Computed values

TASK on r²SCAN geometries predicts that InSb (F-43m) at a substitutional C doping level of 2.3×10²⁰ cm⁻³ (Sb-site dopant fraction x = 1.56%) (periodically arranged neutral impurities, cell dimensions from r2SCAN+rVV10 for the undoped crystal, no spin-orbit interaction) (remark: not checked against measurements) has a ΔEV on doping (host-core aligned) of 0.005 eV, a VBM spectral weight of 98 %, a C contribution to the valence band maximum of 0.6 %, a dopant-induced CB edge shift (host-core reference) of -0.138 eV, a remaining spectral weight at the bottom of the conduction band of 88 % and a C contribution to the conduction band minimum of 2.3 %. r2SCAN predicts that the metal with the most spin at an O vacancy holding one H (charge 0; with one electron trapped on metals) in amorphous phase of In-Ga-Zn-O with 3:1:2 cation stoichiometry (remark: not checked against measurements; a learned potential made the glass; this method's Ga and In couplings were 30 to 70% too small in two measured radicals; the isotropic part lacks core polarization; such forms are almost never the stable ones; most sites may ionize in a larger cell) has a ⟨A_iso(¹¹⁵In)⟩ over 4 sites where that is In of 5496 MHz, a lowest ¹¹⁵In Fermi contact hyperfine coupling over 4 sites where the metal in question is In of 2301 MHz, a maximum isotropic ¹¹⁵In hyperfine coupling constant among 4 sites where that atom is In of 6851 MHz and a 1σ spread of ¹¹⁵In A_iso over 4 sites where that metal is In of 2165 MHz. HISS predicts that a vacancy–arsenic defect pair (Vac_C–As_C) in diamond (carbon) (spin magnetic moments of 1 and 0 μB in charge states 0 and -1, respectively) (remark: such values missed their lab check) has a vertical luminescence energy for conduction-band electron capture, initial defect charge 0 of 4.38 eV, a vertical photoionization energy for electron emission from charge state -1 of 4.57 eV, a vertical emission energy for radiative hole capture at charge state -1 of 1.45 eV and a vertical photoionization energy for hole emission from charge state 0 of 1.64 eV. r²SCAN+rVV10 predicts that the band of the scissor of CH2 bonded to two C (one mode per cell) at the reacting site after the step O-H* + SiMe3(NC4H8) → O-SiMe2(NC4H8)* + CH4 on α-cristobalite SiO2(101) surface with 4.9 single silanol groups per nm² (1.6 nm² surface cell) (remark: not checked against measurements; the product may have lower forms) has an IR band intensity per simulation cell (electric field along the surface normal) of 0.4 km/mol. r2SCAN predicts that a germanium–germanium defect pair (Ge_La–Ge_La) in hexagonal lanthanum(III) oxide (q = -2, 4-fold coordinated O site, host O–La bond lengths 2.37–2.45 Å) (remark: such values missed their lab check, which had only other elements) has a ΔEB(La 3d) w.r.t. perfect bulk (initial-state approx., 1 atom, 2.2 Å from defect center) of -0.11 eV, a ΔEB(La 3d) w.r.t. perfect bulk (initial-state approx., 1 atom, 3.3 Å from defect center) of -0.07 eV, an initial-state La 3d ΔBE referenced to the defect-free host (1 atom, distance to defect center 3.6 Å, algebraic minimum over 2 nonequivalent sites at that distance) of -0.22 eV, an initial-state La 3d core-level binding energy shift relative to the pristine crystal for an atom 3.6 Å from the defect center (higher value of 2 inequivalent site types at that distance) of 0.01 eV, a ΔEB(La 3d) w.r.t. perfect bulk (initial-state approx., 1 atom, 4.9 Å from defect center) of -0.16 eV and a ΔEB(La 3d) w.r.t. perfect bulk (initial-state approx., 1 atom, 5.9 Å from defect center) of -0.39 eV. rev-vdW-DF2 gives the splitting of surface-bound Si3H8 into adsorbed SiH3SiH2SiH2 and one hydrogen adatom on the silicon-terminated (112) face of tetragonal WSi2 precovered with 8.0 chlorine atoms per square nanometer (supercell area of 1.24 nm²) (remark: this method missed its lab check on clean surfaces' barriers; the layer has a lower arrangement that the search missed; the surface itself rearranges; counts from the reactant's rearranged layer; the top may be too high, as its layer is in a higher form than the reactant's; may include a further rebuilding of the surface; any barrier to entering the layer is left out) an energy of the activated complex relative to the reactant in the gas phase of 0.23 eV. ωB97M-V/SMD//B3LYP-D4 gives the formation of H2SO4 and Ge(OH)(SiH3)3 from S(O)2(OH)(OOH) and GeH(SiH3)3 in aqueous solution (solutes in molecular (undissociated) form, 1 M in pure water, implicit solvation only) (remark: checked against only a few measurements) a ΔG_rxn at 25 °C of -362.5 kJ/mol and an Eel(products) − Eel(reactants) of -368.4 kJ/mol. PBEsol on r²SCAN geometries predicts that solute Sc atoms in cubic HfN (hafnium(III) nitride) in Fm-3m, cubic (element-rich limits at μi = μi(pure element) or where a vacancy formation energy reaches zero, other compounds neglected) (remark: the same calculation in r2SCAN missed its lab check) has a Q (V_Hf mechanism, equilibrium, Hf-rich, from the most stable site) of 6.72 eV and an equilibrium activation energy for diffusion by the Hf vacancy mechanism, relative to its most stable site (N-rich limit) of 4.82 eV. r²SCAN+rVV10 with PBEsol's Born charges and ε∞ predicts that rutile-phase TiO2 containing 1 Pb and 2 Ta in place of Ti atoms per 16 formula units (lowest-energy ordering found, stress-free lattice, symmetry P1, ideal rutile axes chosen so that a ≤ b, single domain, mechanically clamped response at 0 K) (remark: this method missed its lab check; the rutile cell can't hold a distortion that may lower it; the cell is polar, so this may be a frozen ferroelectric's response; the gap is narrow, which makes responses unsure; undoped rutile TiO2 comes out much too soft) has an εr along c between E = −1 and +1 MV/cm of 276, a field-induced polarization at 1 MV/cm along c (stiffer field polarity) of 20.73 μC/cm2, a volumetric energy density stored at a c-axis bias of 1 MV/cm of the stiffer polarity of 9.30 J/cm³, a P_ind (1 MV/cm, c axis, softer polarity) of 28.01 μC/cm2 and a U_stored (E = 1 MV/cm, E ∥ c, softer polarity) of 13.80 J/cm³. HSE06 on r²SCAN geometries predicts that a Zn atom (bonded to 4 O; 2.72 Å from the defect) at interstitial H (charge +1; as a hydroxyl; nearest metals Zn at 2.4 Å, Zn at 2.5 Å, Ga at 2.6 Å, Zn at 2.7 Å and Ga at 3.0 Å) in amorphous Ga-Zn-O with Ga:Zn = 2:1 (remark: such values missed their lab check; a learned potential made the glass; includes a lasting rearrangement of the glass) has a ⁶⁷Zn quadrupole coupling constant (C_Q) of -27.2 MHz. optB88-vdW//rev-vdW-DF2 gives dissociation of adsorbed Ru(acac)2(CO)2 into Ru(acac)(CO)2* and acac* on ruthenium(0001) bearing an Al precoverage of 13.2 nm⁻² (1.59 nm² cell, acac: acetylacetonate) (remark: the same calculation in rev-vdW-DF2 missed its lab check on clean surfaces' barriers; the surface itself rearranges; the search may have missed a lower arrangement of the layer; it binds differently on the clean surface; the clean surface's value is doubtful) a ΔETS relative to the clean surface (gas-phase reference for both) of -0.68 eV. PBEsol predicts that W/Ta(110) (single adatom, 3% biaxial compression) (remark: the same calculation in r2SCAN+rVV10 missed its lab check on metal adatoms) has an adsorption energy referenced to the isolated gas-phase atom (negative if bound) of -7.171 eV. HSE06 gives V_O–S complex near the a-HfO2/a-In2O3 interface (6.5 Å deep in a-In2O3, measured from interface 1) (remark: one site in one model) a total spin moment in charge state 0 of 0.00 μB, a distance from the S atom to its nearest bonded neighbor, In, in the 0 charge state of 2.488 Å and an IAO atomic charge of S for the defect in charge state 0 of -0.40 e. transition-state theory with Eckart tunneling on ωB97M-V//ωB97X-D3(BJ) predicts that the gas-phase protolysis TaH3Cp2 + PH3 → TaH2(PH2)Cp2 + H2 (remark: this method missed its lab check on rates) has a decadic logarithm of the fraction of reactive collisions in the infinite-pressure limit at 100 °C of -28.8, a decadic logarithm of the fraction of reactive collisions in the infinite-pressure limit at 200 °C of -23.5, a decadic logarithm of the fraction of reactive collisions in the infinite-pressure limit at 300 °C of -20.0 and a decadic logarithm of the fraction of reactive collisions in the infinite-pressure limit at 400 °C of -17.5. r²SCAN+rVV10 on r²SCAN geometries predicts that one impact of a neutral 25 eV Ar atom on fluorinated m-HfO2(-111) (18.3 F nm⁻²) after 4.6 nm⁻² O → 2 F exchanges (impinging along the normal, aimed 0.1 Å from the highest Hf, with the line 1.35 Å from an F atom 1.2 Å over the top and 1.67 Å from an F atom 1.0 Å over the top, surface at 0 K) (remark: not checked against measurements; one trajectory, not a mean) has a residual energy change ΔE (relaxed slab and departed species at rest minus unperturbed slab and free projectile) of 1.44 eV. DD-r²SCAN gives a magnesium-on-silicon substitution in 3C-carborundum (spin magnetic moments of 1 and 0 μB in charge states -1 and -2, respectively) (remark: such values missed their lab check) a PL FWHM (0 K, electron capture, initial charge -1) of 0.45 eV and an emission bandwidth at 0 K for hole capture by a center of charge -2 of 0.38 eV. r²SCAN+rVV10 gives the reaction PH2C(CH3)3(g) → PHC(CH3)3* + H* (dissociative adsorption) at the two atoms of one dimer (bare Ge and bare Ge) on clean Ge(001)-2×1 (2.56 nm² cell) a zero-point vibrational energy (ZPVE) correction to the barrier height, measured from the adsorbed state of -0.11 eV, a zero-point vibrational energy (ZPVE) correction to the TS energy, relative to the separated reactants of -0.07 eV, a ZPE correction to the adsorption energy of the unreacted adsorbed state of 0.04 eV and a ZPE correction to the reaction energy, separated reactants → product of -0.01 eV. HSE06 on r²SCAN+rVV10 geometries gives anatase TiO2 co-doped with 1 Dy on Ti and 1 F on O sites per 16 formula units (lowest in energy of the configurations tested, no applied stress, space group Pm) (remark: not checked against measurements; functionals give different space groups; 4f levels left out) a calculated band gap of 3.71 eV. r²SCAN-D4//ωB97X-D3(BJ) gives RhCl(CO) + HF → RhHClF(CO) (gas phase, oxidative addition) (remark: the same calculation in ωB97M-V missed its lab check on activation energies) an activation enthalpy ΔH‡ at 298 K for the singlet pathway from isolated reactants of 2.3 kJ/mol. r²SCAN+rVV10 with HSE06 band edges + a hydrogenic model with r²SCAN's band mass predicts that a gadolinium-on-molybdenum substitution in 3R-molybdenum(IV) sulfide in R3m, rhombohedral (remark: the carriers may be the host's own; this method missed its lab check; 4f levels left out) has an E(0/−) - E_VBM of 0.08 eV and an E_CBM - E(0/−) of 1.34 eV. PBEsol on r²SCAN geometries gives solute Cr atoms in cubic TiC (titanium(IV) carbide) in Fm-3m, cubic (element-rich limits at μi = μi(pure element) or where a vacancy formation energy reaches zero, other compounds neglected) (remark: not checked against measurements) a Q_int (equilibrium, Ti-rich, from the most stable site) of 6.42 eV and a Q_int (equilibrium, C-rich, from the most stable site) of 7.09 eV. r²SCAN+rVV10//rev-vdW-DF2 gives the dissociation of adsorbed SiHCl3 into adsorbed SiCl3 and H on CH2CHCH2-precovered Co/Si-terminated CoSi(100) (3.4 CH2CHCH2/nm²) (supercell area of 1.17 nm²) (remark: the same calculation in rev-vdW-DF2 missed its lab check on clean surfaces' barriers; the layer rearranges into a higher form than its reference, and a lower one may exist; the slab's lower magnetic state isn't used) a forward activation barrier from the adsorbed reactant of 0.17 eV and an energy of the activated complex relative to the reactant in the gas phase of -0.97 eV. r²SCAN+rVV10 predicts that the band of the bend of NH bonded to two Si (the highest in wavenumber of 3 such; one mode per cell) at the reacting site before the step N-HfCl3* + NH3 → N-HfCl2(NH2)* + HCl (earlier: HfCl4 binds at N-H and loses Cl as HCl) on β-Si3N4(0001) (NH2: 6.0 nm⁻², NH: 6.0 nm⁻²) (1.5 nm² surface cell) (remark: not checked against measurements) has an IR band intensity per simulation cell (electric field along the surface normal) of 7.7 km/mol. r²SCAN+rVV10//rev-vdW-DF2 predicts that the reaction Ni(CH3CH(CH3)NC(CH3)NC(CH3)CH3)(iPr-amd)* → Ni(iPr-amd)* + CH3CH(CH3)NC(CH3)NC(CH3)CH3* on Al-terminated NiAl(100) (iPr-amd: N,N'-diisopropylacetamidinate) (remark: the same calculation in rev-vdW-DF2 missed its lab check; only an estimate, as no saddle converged) has a forward activation barrier from the adsorbed reactant of 0.71 eV.